{"formula": "reaction Ru(CO)4* → Ru(CO)3* + CO* on Ru/Si-terminated CsCl-type RuSi(110) precovered with 6.2 CH3 per nm²", "case": "lateral cell area: 0.97 nm²", "xc": "RPBE//rev-vdW-DF2", "remark": "the surface itself rearranges; the layer rearranges into a higher form than its reference, and a lower one may exist; no saddle, as the path falls straight to the products; the top lies below the separated reactants or products", "maximum energy along the proposed reaction path, relative to the gas-phase reactant [eV]": -0.24}
{"formula": "BH3 adsorbed on Rh(211) precovered with 1.7 hfac per nm²", "case": "1.78 nm² cell, hfac: hexafluoroacetylacetonate", "xc": "rev-vdW-DF2", "remark": "this method missed its lab check on clean surfaces; the layer has a lower arrangement that the search missed; the search may have missed a lower arrangement of the layer", "E_ads (negative if bound) [eV]": -2.69}
{"formula": "β-Ga2O3", "sg": "C2/m", "case": "In on Ga's site next to a vacancy of O, charge +1, spin 1/2, on the Ga site with 4 O at a mean 1.84 Å and the O site with 3 Ga at a mean 1.91 Å, about Cs symmetry, nucleus: O with 2 Ga at 1.82 to 1.92 Å and 1 In at 2.05 Å, 2.05 Å from the atom with the most spin, mean of 2 alike", "xc": "HSE", "remark": "this charge is never the stable one", "a_iso(¹⁷O) [MHz]": -31.5, "anisotropic part b of the ¹⁷O hyperfine interaction (A∥ = a_iso + 2b) [MHz]": -10.4, "oxygen-17 quadrupole coupling constant (QCC) [MHz]": 6.58, "EFG asymmetry (V_xx − V_yy)/V_zz": 0.29, "local spin population from Voronoi analysis [electrons]": 0.060, "s-orbital spin population in the atom's PAW sphere [electrons]": 0.004}
{"formula": "HfZrO₄", "sg": "Pc", "case": "Sc on the Hf site, polar orthorhombic phase, Hf and Zr in alternate (001) planes, charge +1, spin 1, about C1 symmetry, nucleus: O with 2 Zr at 2.06 to 2.14 Å and 1 Hf at 2.15 Å, 2.68 Å from the atom with the most spin", "xc": "HSE", "remark": "a lower, rearranged state exists", "¹⁷O A-tensor eigenvalue of smallest magnitude [MHz]": 0.70, "intermediate-magnitude principal value of the ¹⁷O hyperfine tensor [MHz]": 1.24, "principal component of A(¹⁷O) with the largest absolute value [MHz]": -9.67, "core spin-polarisation contribution to A_iso(¹⁷O) [MHz]": 2.95}
{"formula": "antipolar orthorhombic (Pbca) Hf0.25Zr0.75O2 with Ti on 6.25% of the cation sites", "case": "stress-free, one quasi-random Zr23Hf7Ti2O64 cell", "xc": "GGA-PBEsol", "remark": "not checked against measurements", "pseudocubic lattice parameter, shortest axis [angstrom]": 4.994, "intermediate pseudocubic lattice parameter [angstrom]": 5.050, "largest pseudocubic lattice parameter [angstrom]": 5.224}
{"formula": "α-Al2O3", "sg": "R-3c", "case": "C on Al's site, net spin 0 μB at charge -1 and 1 μB at charge -2, in a metastable form at charge -1", "xc": "HISS", "remark": "it has rearranged away from the named sites; one charge is never the lowest (negative U); such values missed their lab check", "relaxation energy in charge state -1, from the equilibrium geometry of charge state -2 [eV]": 3.06, "relaxation energy in charge state -2, from the equilibrium geometry of charge state -1 [eV]": 2.10}
{"formula": "amorphous In-Zn oxide (In:Zn = 5:1)", "case": "O atom (bonded to 4 In; 2.74 Å from the defect) at an O vacancy holding two H (charge +2; as one H on metal and a hydroxyl; the missing O was bonded to 2 In and 1 Zn; nearest metals Zn at 1.8 Å, In at 2.2 Å, In at 2.5 Å, In at 3.4 Å and In at 3.4 Å)", "xc": "r²SCAN", "remark": "not checked against measurements; a learned potential made the glass; without the cell's charged background, about 0.2 eV higher per unit of positive charge; with the core hole its sign may differ", "initial-state ΔBE(O 1s) vs. the O mean in the defect-free film [eV]": 0.31, "initial-state O 1s core-level shift (CLS) from the same atom's binding energy in the pristine structure [eV]": 0.25}
{"formula": "WSi2", "sg": "I4/mmm", "case": "Si vacancy", "xc": "r²SCAN", "remark": "not checked against measurements", "migration volume ΔV_m along [001] [Å^3]": 4.7, "Vineyard attempt frequency along c [THz]": 5.7, "unstable-mode frequency (magnitude) at the saddle point for diffusion along [001] [THz]": 5.6}